{"compound": "Al3Os2", "space_group": "I4/mmm, tetragonal", "system": "osmium vacancy defect (VOs)", "method": "r²SCAN + dilute-defect thermodynamics", "remark": "not checked against measurements", "E_f,eff (low T, stoichiometric composition) [eV]": 1.82}
{"compound": "clean W(110) surface", "system": "reaction MoCl5 → MoCl4* + Cl* at a full inhibitor layer of pyrrole (bound by pyrrole → C4H4N* + ½ H2; 4.7 per nm²), 1.48 nm² surface unit cell, gas-phase pressure of 10 Pa", "method": "transition-state theory on r²SCAN+rVV10", "remark": "not checked against measurements; each molecule is taken to wait as the bound ion; from a constrained structure, not a true saddle; the adsorbed precursor is ionized, so this holds only at about one per cell; the product can fall back, so it assumes a further step that takes 1 s; the top may be a constrained point on the way into the layer; with estimated vibrations", "log10 of the net rate per site in s⁻¹ at 250 °C, for this reaction in the absence of competing ones": -11.2, "log10 of the net rate per site in s⁻¹ at 400 °C, for this reaction in the absence of competing ones": -8.9, "log10 of the net rate per site in s⁻¹ at 550 °C, for this reaction in the absence of competing ones": -7.5}
{"compound": "theta-Al2O3", "system": "aluminum vacancy defect (VAl), charge +1, spin 1, on the Al site with 4 O at a mean 1.77 Å, about C1 symmetry, nucleus: O with 1 O at 1.32 Å and 1 Al at 2.07 Å, 6.5 Å from the atom with the most spin", "method": "DD-PBE0 on HSE06 geometries", "remark": "the state is in doubt", "a_iso(¹⁷O) [MHz]": -32.2, "A_dip(¹⁷O) (A∥ = A_iso + 2A_dip) [MHz]": -53.0, "¹⁷O quadrupolar coupling constant C_Q [MHz]": 16.8, "∫(ρ↑ − ρ↓) dV over the atom's Voronoi cell [electrons]": 0.609}
{"compound": "non-crystalline InGaZnO4 formed by cooling at 3 kelvin per picosecond", "system": "In atom (bonded to 5 O; to 4 O without the defect; 3.44 Å from the defect) at an O vacancy (charge +2; the missing O was bonded to 2 Ga and 2 Zn; nearest metals Ga at 2.1 Å, Zn at 2.2 Å, Zn at 2.3 Å, Ga at 2.3 Å and In at 3.4 Å)", "method": "DFT-r2SCAN", "remark": "not checked against measurements; a learned potential made the glass; without the cell's charged background, about 0.2 eV higher per unit of positive charge; with the core hole its sign may differ", "In 1s binding energy shift in the initial-state approximation, relative to the In mean in the pristine film [eV]": 0.06, "ΔE_B(In 1s, initial state) with respect to the same site in the defect-free cell [eV]": -0.11}
{"compound": "CH3CH2CHCH2 adsorbed on Si-terminated PtSi(011) (axes b < a < c)", "method": "RPBE//rev-vdW-DF2", "remark": "the same calculation in rev-vdW-DF2 missed its lab check on binding energies", "ΔG of adsorption at 200 °C and a pressure of 10 Pa, harmonic adsorbate model [eV]": 0.42, "ΔG of adsorption at 300 °C and a pressure of 10 Pa, harmonic adsorbate model [eV]": 0.70, "ΔG of adsorption at 400 °C and a pressure of 10 Pa, harmonic adsorbate model [eV]": 0.98}
{"compound": "diamond cubic Si", "space_group": "Fd-3m, cubic", "system": "tantalum at a substitutional site (TaSi), S = 1 center with charge -1, pseudo-T_d symmetry", "method": "DD-PBE0 on HSE06 geometries", "N↑ − N↓ summed over all Si atoms [electrons]": 0.91, "N↑ − N↓ summed over all Ta atoms [electrons]": 1.09}
{"compound": "gas-phase reaction WOI3 → WOI2 + I", "method": "a collision-limit estimate on CCSD(T)//PBE0-D3(BJ) with Lindemann falloff", "remark": "not checked against measurements", "log k upper limit (base 10, k in s⁻¹) at 300 °C and 100 Pa N2": -6.9}
{"compound": "cerium-doped tetragonal ZrO2 (P42/nmc) at 12.5% cation substitution, dopants stacked in consecutive adjacent cation planes normal to the polar structure's b axis", "system": "fully relaxed Zr28Ce4O64 supercell", "method": "HSE06 on r²SCAN+rVV10 geometries", "remark": "the same calculation in r2SCAN+rVV10 missed its lab check", "total energy difference with respect to the polar Pca2_1 polymorph [meV per formula unit]": 13.0}
{"compound": "amorphous 5:1:6 indium-gallium-zinc oxide", "system": "O atom (bonded to 4 In; 3.28 Å from the defect) at an O vacancy (charge 0; the missing O was bonded to 4 In; nearest metals In at 1.5 Å, In at 2.1 Å, In at 2.2 Å, In at 2.6 Å and Zn at 3.7 Å)", "method": "HSE06 on r²SCAN geometries", "remark": "such values missed their lab check; a learned potential made the glass", "C_Q (e²qQ/h) of ¹⁷O [MHz]": 1.72}
{"compound": "polar orthorhombic (Pca21) HfO2 with Al on 6.25% of the cation sites and compensating vacancies on 1.56% of the O sites", "system": "(111) film, ε_xx = ε_yy = +1%, single SQS cell (Hf30Al2O63)", "method": "DFT-PBEsol", "remark": "not checked against measurements", "unit-cell dimension a [Å]": 5.247, "cell parameter b [Å]": 5.009, "lattice parameter c [Å]": 5.038}
{"compound": "quartz-type GeO2", "system": "interstitial ruthenium atom (Ru_i)", "method": "DFT-HSE06", "r_min(Ru–O), charge state q = +4 [Å]": 1.83, "r_min(Ru–O), charge state q = +3 [Å]": 1.89, "r_min(Ru–O), charge state q = +2 [Å]": 2.05, "r_min(Ru–O), charge state q = +1 [Å]": 1.98, "r_min(Ru–O), charge state q = 0 [Å]": 2.10}
{"compound": "molecular O2 trapped interstitially in an amorphous In/Ga/Zn oxide, In:Ga:Zn = 3:2:1", "system": "charge -2, as a peroxide ion, with O bonded to In at 2.18 Å, In at 2.22 Å, and O bonded to Ga at 1.98 Å, Ga at 2.00 Å, In at 2.64 Å", "method": "DFT-r2SCAN", "remark": "a learned potential made the glass", "O–O bond length [Å]": 1.467, "wavenumber of the highest harmonic normal mode of the defect in a frozen host [cm⁻¹]": 901, "average Bader charge of those O atoms [e]": -0.73}
{"compound": "gas-phase reaction TiBr4 + H2 → TiHBr3 + HBr", "method": "PBE0-D3(BJ)", "remark": "not checked against measurements; the saddle lies below the separated products", "apparent enthalpy barrier of the single step at 298 K, relative to infinitely separated reactants [kJ mol⁻¹]": 163.7, "ΔS‡ (298 K, 1 bar), one step, relative to separated reactants [J/(mol K)]": -98}
{"compound": "near-interface As dangling-bond trap with Al, Ga and In back bonds (one of each) for Al2O3 on As-terminated In0.5Ga0.5As(001)", "system": "1.0 Å into the In0.5Ga0.5As from interface 2, the lower As-terminated (001) face of In0.5Ga0.5As against Al2O3, total charge 0, reaction: As-H → bare As + H in a nearby bond", "method": "DFT-HSE06", "remark": "one path at one site in one model; the bonds that change differ from those named; an end point may not be fully relaxed; more than one step, with one saddle converged; not checked against measurements", "forward activation energy [eV]": 1.29}
{"compound": "gaseous MgBr", "system": "name: magnesium monobromide", "method": "B2GP-PLYP-D3(BJ)//ωB97X-D3(BJ)", "remark": "not checked against measurements", "vertical ionisation energy (VIE) [eV]": 7.70, "IP_ad [eV]": 7.64, "vertical electron affinity EA_v [eV]": 1.41, "adiabatic electron affinity (EA_a) [eV]": 1.55, "vertical detachment energy of the anion [eV]": 1.67}
{"compound": "Al/Ta co-doped tetragonal ZrO2 (P42/nmc) with 6.25% Al and 6.25% Ta on the cation sites", "system": "lattice-matched to the polar phase's (001) plane under -2% biaxial strain, own minimum-energy orientation, cation disorder from a single Zr28Al2Ta2O64 SQS", "method": "DFT (LDA)", "remark": "not checked against measurements", "pseudocubic lattice parameter, shortest axis [Å]": 4.877, "intermediate pseudocubic lattice parameter [Å]": 5.059, "pseudocubic long-axis length [Å]": 5.103}
{"compound": "cleavage of chlorine from surface-bound AlClI, with AlI and Cl both staying adsorbed, on Al3Ti(110) terminated by aluminum", "method": "harmonic transition-state theory on r²SCAN+rVV10//rev-vdW-DF2", "remark": "the same calculation in rev-vdW-DF2 missed its lab check on barriers", "log10(k_1/s⁻¹), forward step, T = 200 °C": 7.8, "log10(k_1/s⁻¹), forward step, T = 300 °C": 8.7, "log10(k_1/s⁻¹), forward step, T = 400 °C": 9.3, "common logarithm of the rate constant of the back reaction in s⁻¹ per site, at 300 °C and unit coverages": 12.0}
{"compound": "gaseous Ga(NEt2)", "system": "name: (diethylamido)gallium", "method": "CCSD(T)//ωB97X-D3(BJ)", "vertical ionisation energy (VIE) [eV]": 7.86}
{"compound": "gaseous IrH(PF3)4", "system": "name: hydridotetrakis(trifluorophosphine)iridium", "method": "ωB97M-V without VV10//ωB97X-D3(BJ)", "remark": "not checked against measurements", "mean static electronic polarizability ⟨α⟩ [Å3]": 19.4}
{"compound": "Ti at the Σ11 (113)[1-10] symmetric tilt grain boundary in bcc Mo", "system": "substituting for Mo 3.8 Å from the boundary plane, one solute atom per 0.99 nm²", "method": "DFT-r2SCAN", "remark": "this method missed its lab check", "solute segregation energy, referenced to a substitutional site in bulk Mo (negative values favour segregation) [eV]": 0.09}
{"compound": "polar orthorhombic (Pca21) Hf0.5Zr0.5O2 with Zn on 6.25% of the cation sites and compensating vacancies on 3.12% of the O sites", "system": "zero pressure, one Hf15Zr15Zn2O62 SQS", "method": "DFT-r2SCAN", "remark": "not checked against measurements", "unit-cell dimension a [Å]": 5.242, "cell parameter b [Å]": 5.055, "lattice parameter c [Å]": 5.094}
{"compound": "bare (010) surface of NiSi (space group Pnma, b < a and b < c)", "system": "W atom (bonded to 6 F, and to Si of the surface) of intact adsorbed WF6, coverage 0.89 × 10¹⁴ cm⁻²", "method": "r²SCAN on r²SCAN+rVV10 geometries", "remark": "the thin slab distorts; the surface is metastable, as it has a lower form; partly dissociated, with a bond stretched by over 18%; at best metastable, as a reacted form is lower", "W Bader charge (ground state) [e]": 2.60, "final-state Bader charge of W, including the core-hole charge [e]": 2.24, "number of electrons gained by the adsorbate on core-hole formation from Bader analysis, which overestimates the charge transfer": 1.21}
{"compound": "the gas-phase dissociation MoMeF2⁻ → MoMeF⁻ + F", "method": "ωB97M-V//ωB97X-D3(BJ)", "remark": "not checked against measurements; a ground state's spin is unsure", "0 K dissociation energy [eV]": 5.56}
{"compound": "clean Ru(0001) surface", "system": "C atom (in C14H16Ru; bonded to 2 C and Ru, and to 2 Ru of the surface) of reacted Ru(EtCp)2 (split into C14H16Ru (on Ru) and 2 × H (on Ru)), coverage 0.99 × 10¹⁴ cm⁻²", "method": "r²SCAN+rVV10", "remark": "other products may be lower", "min. C-C bond distance [Å]": 1.45, "max. C-C bond distance [Å]": 1.46, "d(C–Ru) [Å]": 2.27, "shortest adsorbate–surface C–Ru distance [Å]": 2.08, "maximum bond length r_max(C–Ru_surf) [Å]": 2.43, "height above the topmost non-hydrogen atom of the adsorbate-free surface [Å]": 1.9}